Simulation summary

| formula | symmetry | case | functional | remark | result |
|---|---|---|---|---|---|
| gaseous trimethylbismuth (BiMe3) | - | C atom (bonded to 3 H and Bi; one of 3 alike), in the isolated-molecule limit | HSE06 ΔSCF on r2SCAN+rVV10 geometries | its lab check passed, but lacked some of these elements | C 1s binding energy (referenced to the vacuum level, calibrated to one measured line) 289.51 eV; C 1s BE shift from C with 4 bonded H neighbors in CH4 vapor -1.33 eV |
| a-In–Ga–Zn–O with cation ratio In:Ga:Zn = 2:1:2 | - | Ga atom (bonded to 4 O; 3.61 Å from the defect) at an O vacancy holding one H (charge +1; as H on metal; the missing O was bonded to 1 In, 1 Ga and 1 Zn; nearest metals Ga at 1.6 Å, Zn at 2.0 Å, In at 2.4 Å, Zn at 3.5 Å and Zn at 3.7 Å) | LAK on r2SCAN geometries | such values missed their lab check; a learned potential made the glass | quadrupole interaction constant C_Q of the ⁷¹Ga nucleus -20.4 MHz |
| gas-phase reaction MoO2Br2 + Si(OH)(OSiH3)3 → MoO2(OSi(OSiH3)3)Br + HBr | - | second reactant: a molecular model of a lone silanol; surface modeled: silica | transition-state theory with Eckart tunneling on r2SCAN-D4//ωB97X-D3(BJ) | not checked against measurements | base-10 logarithm of the limiting high-pressure rate constant k∞ in cm³ molecule⁻¹ s⁻¹ at 100 °C -21.2; base-10 logarithm of the limiting high-pressure rate constant k∞ in cm³ molecule⁻¹ s⁻¹ at 200 °C -20.4; base-10 logarithm of the limiting high-pressure rate constant k∞ in cm³ molecule⁻¹ s⁻¹ at 300 °C -19.8; base-10 logarithm of the limiting high-pressure rate constant k∞ in cm³ molecule⁻¹ s⁻¹ at 400 °C -19.4 |
| O-precovered Ru(0001) (0.25 ML, hcp sites, 2×2) | - | Ga atom (in CH3Ga; bonded to C, and to 3 Ru of the surface) of reacted GaMe3 (split into CH3Ga (on Ru) and 2 × CH3 (on Ru)), adsorbed at an areal density of 0.99/nm² | RPBE ΔSCF on r2SCAN+rVV10 geometries | its lab check passed, but had no case like this; its calibration, in a metal, may not carry over; other products may be lower | Ga 2p3/2 core-level binding energy relative to EF (calibrated against one experimental peak) 1116.23 eV |
| a-InGaZnO4 at a low density of 4.75 g/cm³ | - | Ga atom (neighbours O at 1.83, 1.92, 1.92 and 2.06 Å; H at 1.71 Å; nearest metal Zn at 2.89 Å; 1.71 Å from the defect) at interstitial H (charge -1; as H on metal; nearest metals Ga at 1.7 Å, In at 2.0 Å, In at 2.4 Å, In at 3.2 Å and Ga at 3.4 Å) | LAK on r2SCAN geometries | such values missed their lab check; a learned potential made the glass; usually not the lowest form at this charge | quadrupole interaction constant C_Q of the ⁷¹Ga nucleus 15.7 MHz; EFG asymmetry parameter η 0.81 |
| β-phase Si3N4(0001) covered by 6.0 OH and 6.0 NH per nm² | - | MoCl5 adsorbed on a full inhibitor layer of (dimethylamino)trimethylsilane (bound by SiMe3(NMe2) + H* → SiC3H9* + C2H7N; 2.0 per nm²), less one molecule per cell,, cell footprint 1.50 nm² | rev-vdW-DF2//r2SCAN+rVV10 | not checked against measurements; the slab has a lower form | molecular adsorption energy, E(surface + molecule) − E(surface) − E(molecule) -1.15 eV |
| monolayer MoS2 capped with two WS2 layers in an overall AbA BaB AcA registry (lowest layer first) | - | stacking order: bottom → top, anions: uppercase, in-plane lattices: strained to match | HSE06 on r2SCAN+rVV10 geometries | not checked against measurements | absolute Γ-point VBM position (referenced to the vacuum above) -5.673 eV; projected weight of the highest-energy valence band state on layer 1 from the bottom 11 %; projected weight of the highest-energy valence band state on layer 2 from the bottom 58 %; projected weight of the highest-energy valence band state on layer 3 from the bottom 31 %; conduction band edge at K with respect to the vacuum level above the slab -4.249 eV; share of the CBM partial charge density in layer 1 from the bottom 100 % |
| aqueous cleavage of the Ge-Si bond of Ge(OSiH3)(SiH3)2-SiH3 (a cluster model of SiGe under its native oxide) by water | - | neat H₂O, direct path not via an adduct, 3 added explicit H₂O | ωB97M-V/SMD//B3LYP-D4 | this method missed its lab check; the change with temperature is unreliable; ωB97M-V's barriers for Ge and SiGe are far above those from measured etch rates | ΔG‡(80 °C, largest rise from reactants or any earlier minimum) 174.1 kJ mol⁻¹; log10 of the pseudo-first-order Eyring rate constant per bond in s⁻¹ at 80 °C in pure water -12.9; ΔG‡(160 °C, largest rise from reactants or any earlier minimum) 187.2 kJ mol⁻¹; log10 of the pseudo-first-order Eyring rate constant per bond in s⁻¹ at 160 °C in pure water -9.6 |
| OH-terminated amorphous Al2O3 (7.2 OH nm⁻²) | - | reaction [C5H7O2]* + Mo(CO)6 → [C5H7O2]Mo(CO)5* + CO at a full inhibitor layer of acetylacetone (enol) (bound by Hacac + OH* → C5H7O2* + H2O; 3.6 per nm²), cell footprint 1.11 nm² | HSE06-D3(BJ)//r2SCAN+rVV10 | not checked against measurements; one patch of a glass that a learned potential made; the slab has a lower form | apparent barrier (transition state vs. separated reactants) 0.79 eV; energy barrier with respect to the adsorbed state 1.29 eV; reaction energy to the adsorbed products, relative to the separated reactants 0.43 eV; overall energy change of reaction from isolated reactants to isolated products 0.44 eV |
| amorphous In-Ga-Zn oxide (In:Ga:Zn = 3:1:2) | - | In atom (bonded to 7 O; 3.87 Å from the defect) at an O vacancy (charge +2; the missing O was bonded to 2 In and 2 Zn; nearest metals Zn at 1.9 Å, In at 2.2 Å, In at 2.3 Å, Zn at 2.5 Å and In at 3.6 Å) | r2SCAN | such values missed their lab check, which had only other elements; a learned potential made the glass | ¹¹⁵In C_Q -259 MHz; EFG asymmetry parameter η 0.38 |
| the reaction CH2CH(CH2)O* + O* → CH2CH(CH)O* + OH* on Mo(321) | - | - | optB88-vdW//rev-vdW-DF2 | the same calculation in rev-vdW-DF2 missed its lab check | ETS − EIS, with the reactants adsorbed separately as the initial state 1.85 eV |
| cubic Y2O3 | Ia-3, No. 206 | Ru_Y defect, at the 8a Wyckoff position, CN = 6 (O), d_avg = 2.28 Å, Δμi = 0 for all exchanged species, referenced to the pure elements | HSE06 | a hybrid suits this metal reservoir poorly; not checked against measurements | formation energy in the -3 charge state with the Fermi level at the valence band maximum 22.10 eV; formation energy in the -4 charge state with the Fermi level at the valence band maximum 27.71 eV |
| gas-phase [SiCl(CH3)3···SiH3NHSiH3]‡ transition state en route to Si(CH3)3(N(SiH3)2) + HCl | - | singlet path; second reactant: a molecular model of an imide bridge; surface modeled: silicon nitride | ωB97X-D3(BJ) | - | Si···Cl separation in the bond undergoing cleavage 2.37 angstrom; Mayer bond order of the breaking Si–Cl bond 0.72; H···N separation in the bond undergoing cleavage 1.03 angstrom; Mayer bond order of the breaking H–N bond 0.82; r_Si–N (forming bond) 2.09 angstrom; Mayer bond order (MBO) of the Si–N bond being formed 0.57 |
| monoclinic HfO2 | - | nearest-neighbor In_Hf–V_O pair, charge +1, on the O site with 3 Hf at 2.04 to 2.14 Å, atom: In with 6 O at 2.09 to 2.27 Å, part of the defect | HSE06 ΔSCF on r2SCAN geometries | such values missed their lab check, which had only other elements | In 3d core-level binding energy shift relative to substitutional In on the Hf site in charge state -1 0.87 eV |
| bilayer of H-WSTe (S-W-Te from the bottom) on WSe2 sliding from AbA BcB to AbA CaC stacking | - | stacking order: bottom → top, anions: uppercase, in-plane lattices: strained to match | optB86b-vdW | not checked against measurements | lattice constant a 3.320 angstrom; change in electrostatic potential difference across the slab (vacuum above minus vacuum below) 138.4 mV; switchable P_2D (half the absolute change in vertical dipole per area) 0.613 pC/m |
| hydroxylated bixbyite In2O3(111) (3.4 bridging OH/nm²) after adsorption of 2.3 HF/nm² | - | simulation cell with a 1.78 nm² cross-section parallel to the surface | r2SCAN+rVV10 | a rebuilt layer, which a real surface needn't reach | average Bader charge on added H atoms coordinated to 1 O 0.63 e; mean H-O bond distance for added H coordinated to 1 O 0.982 angstrom |
| reaction Ta((CH3)3CN)(N(CH3)2)2(NH)* → Ta((CH3)3CN)(N(CH3)2)2N* + H* on N-terminated ε-TaN(10-11) | - | - | RPBE//rev-vdW-DF2 | - | Ea from the adsorbed reactant 1.53 eV |
| gas-phase dissociative electron attachment e⁻ + HfCp(NMe2) → HfCp + NMe2⁻ | - | - | PBE0-D3(BJ)//ωB97X-D3(BJ) | not checked against measurements | 0 K thermochemical limit for the reaction 3.37 eV |
| cubic diamond (C) | - | migration of the silicon interstitial, path: the lowest for long-range travel, charge 0 | r2SCAN | a change of spin could lower the barrier; this method missed its lab check | volume of migration, defined as +∂Em/∂p -1.6 Å^3; lowest slope of migration energy vs. tensile biaxial strain in the (001) plane among hop orientations 44 meV/%; maximum ∂Em/∂ε_biax over orientations, (001) plane, tensile strain positive 132 meV/%; min. dE_m/dε over orientations (uniaxial stress ∥ [110], tensile ε > 0) -240 meV/%; (∂Em/∂ε)_max over orientations, uniaxial stress along [110], tension positive 310 meV/% |
| the gas-phase reaction Si(NMe2)3(OtBu) → Si(NMe2)3(OH) + Me2C=CH2 | - | - | PBE0-D3(BJ) | not checked against measurements | one-step enthalpic barrier at 298 K 229.8 kJ mol⁻¹; activation entropy ΔS‡ at T = 298 K and p = 1 bar for a single step 18 J/(mol K) |
| rutile-structured TiO2 with 2 strontium substituted for titanium and 2 missing oxygen atoms per 8 formula units | - | most stable configuration found, cell and ions fully relaxed, P1 symmetry, ideal rutile axes (a ≤ b) | PBEsol | not checked against measurements; the rutile cell is probably only metastable; the rutile cell is partly reconstructed; functionals give different forms of the rutile cell | lattice parameter a 4.738 angstrom; lattice parameter b 4.822 angstrom; lattice constant c 3.261 angstrom; volume per formula unit 36.28 Å^3; maximum deviation of the cell angles from 90° 9.6 degrees |
| amorphous SiO2 with 4.1 OH per nm², carrying the product of O-H* + Ru(dmpd)2 → O-Ru(dmpd)* + Hdmpd | - | H2 adsorbed, cell footprint 1.45 nm² | r2SCAN+rVV10 | one patch of a glass that a learned potential made; the precursor's own reaction is doubtful; the slab has a lower form | adsorption-induced change in cell dipole moment, positive with the positive end outward 0.02 e Å; vibrational zero-point term in the adsorption energy 0.17 eV; entropy change on adsorption (harmonic approximation, 250 °C, 1 bar) -124 J/(mol K) |
| α-quartz GeO2 | P3121 | N on O's site, charge 0, spin 1/2, about C1 symmetry, nucleus: Ge with 3 O at 1.74 to 1.75 Å and 1 N at 1.82 Å, 1.82 Å from the atom with the most spin, mean of 2 alike | HSE06 | - | e²qQ/h of ⁷³Ge 17.6 MHz; EFG asymmetry parameter η 0.51; Voronoi atomic spin population ρ 0.002 electrons; l = 0 projected spin population in the atom's PAW sphere -0.007 electrons; site-projected net spin of p character (PAW sphere) -0.011 electrons; atomic d spin population ρd (PAW sphere) 0.009 electrons |
| CH adlayer on Si-terminated Mo5Si3(110) | - | 1.01 nm² of surface per periodic cell | RPBE//rev-vdW-DF2 | not checked against measurements; the surface itself rearranges | average formation energy per adsorbate with respect to CH4 and H2 gases, 13.9 adsorbates/nm² 2.21 eV; average formation energy per adsorbate with respect to CH4 and H2 gases, 14.9 adsorbates/nm² 2.28 eV |
| reaction SiH(SiH3)2-SiH3 + HF2⁻ (Si-Si cleavage, aqueous, Si cluster model) | - | extra explicit waters: 3, etchant: 1 M, mechanism: associative | r2SCAN-D4/SMD//B3LYP-D4 | this method missed its lab check | ΔG(separated reactants → reactant complex) at 25 °C 30.5 kJ mol⁻¹; Gibbs activation energy ΔG‡ of TS1 measured from the separate reactants (2 H transfers with formation of the Si-F bond, 25 °C) 68.1 kJ mol⁻¹; G_rel of the intermediate (adduct, 25 °C, separated reactants as reference) 64.8 kJ mol⁻¹; ΔG(separated reactants → TS2) at 25 °C (H transfer with Si–Si bond breaking) 113.0 kJ mol⁻¹; relative Gibbs energy of the post-reaction complex (25 °C, separated reactants as zero) -33.3 kJ mol⁻¹ |
| conversion of the ring species cyclo[CH2CH2CH2CH2CH2CH]* to cyclo[CH2CH2CH2CH2CHCH]* with release of H* onto Rh(211) | - | - | harmonic transition-state theory on optB88-vdW//rev-vdW-DF2 | the same calculation in rev-vdW-DF2 missed its lab check on barriers | log10 of the forward rate constant in s⁻¹ at 200 °C 11.6; log10 of the forward rate constant in s⁻¹ at 300 °C 11.9; log10 of the forward rate constant in s⁻¹ at 400 °C 12.1; log10 of the backward rate constant in site⁻¹ s⁻¹ at 300 °C and unit coverages 6.1 |
| RuAl | Pm-3m | (320) surface, unreconstructed, vicinal to (110), second lowest-energy edge termination in PBEsol at midway chemical potentials, whose least coordinated atom is Ru with 8 neighbours, with 0.5 fewer Al atoms per period than the crystal and its terraces would have | LDA on rescaled PBEsol geometries | not checked against measurements | γ_surf (chemical potentials midway between the pure elements' limits) 3.28 J m⁻² |
| gas-phase dissociative ionization e⁻ + GaMe(vinyl) → Ga(vinyl) + CH3⁺ + 2 e⁻ | - | - | ωB97M-V//ωB97X-D3(BJ) | not checked against measurements | 0 K thermochemical limit for the reaction 11.09 eV |
| a-In–Ga–Zn–O with cation ratio In:Ga:Zn = 1:3:6 | - | O atom (neighbours Ga at 1.76 Å (which has 3 O), In at 2.08 Å (5 O), Zn at 2.11 Å (4 O); 3.23 Å from the defect) at an O vacancy (charge +2; the missing O was bonded to 2 Ga and 2 Zn; nearest metals Zn at 2.4 Å, Ga at 2.4 Å, Zn at 2.5 Å, Ga at 3.0 Å and Zn at 3.1 Å), 1 eV smearing, energy calibration from the experimental ZnO peak position | r2SCAN with a full core hole | not checked against measurements; a learned potential made the glass | oxygen K-edge photoabsorption cross section at peak 1 of 4 0.97 Mb; peak absorption cross section at the oxygen K edge (2nd peak out of 4) 0.77 Mb; O K-edge XANES intensity at the top of peak 3 of 4 (as a cross section) 0.65 Mb; oxygen K-edge X-ray absorption cross section at peak 4 of 4 0.46 Mb |
| GaEt3 adsorbed on Si0.5Ge0.5(100)-(2×1), with one H on each dimer atom | - | adsorbed without dissociation, 0.82/nm² | r2SCAN+rVV10 | one random arrangement of the alloy | substrate deformation energy E_def,sub 0.03 eV; distortion energy of the adsorbate, E_dist,ads 0.06 eV; interaction energy of the deformed adsorbate and surface -0.74 eV; nonlocal dispersion component of E_ads -0.46 eV |
| ZnO(0001) (wurtzite, hydroxylated, 5.6 bridging OH/nm²) | - | surface O atom (bonded to 2 H and Zn; donating 2 H bonds to O; 0.6 Å above the adsorbate-free surface's top heavy atom) beside reacted SiMe3Cl (split into C3H9Si (on O) and Cl (on Zn)), adsorbed at an areal density of 0.92/nm² | PBEsol ΔSCF on r2SCAN+rVV10 geometries | its lab check passed, but had no case like this; the slab has an unscreened polarization field; the slab's own field lowers the top's lines by roughly 0.2 eV against the substrate's; other products may be lower | O 1s XPS binding energy referred to the vacuum level of the surface before adsorption and calibrated to a single measured peak 535.50 eV; ΔEB(O 1s) relative to the substrate line 1.98 eV |
| WO((CH3)3CN)* decomposition to WO* and (CH3)3CN* over W(110) | - | - | optB88-vdW//rev-vdW-DF2 | the same calculation in rev-vdW-DF2 missed its lab check; an earlier saddle may be higher | Ea from the adsorbed reactant 0.98 eV |